Computed values

zinc-blende CdS (space group F-43m), (110) surface, 10.4 Å film by PET-MAD-S 1.6 (machine-learned potential) → surface formation energy 0.5 J/m2